DFT results

Th2CAs (I-42d), (310) surface by r2SCAN+rVV10 → specific surface energy 1.38 J/m²